DFT results

Crystal & System & Functional & d_min(Pb–C), q = +1 [angstrom] & off-center displacement of Pb (charge state +1) [angstrom] & d_min(Pb–C), q = 0 [angstrom] & off-center displacement of Pb (charge state 0) [angstrom] \\
\hline
cubic diamond (carbon) & substitutional Pb dopant (PbC) & DD-RSH-CAM & 1.91 & 0.02 & 1.91 & 0.00 \\